{"compound": "InBiSb4Se6Te3", "system": "sheet", "method": "PET-MAD-S 1.6 (machine-learned potential)", "mixing energy relative to isostructural Bi2Sb4Se6Te3 and In2Sb4Se6Te3 sheets [meV/atom]": 1.276}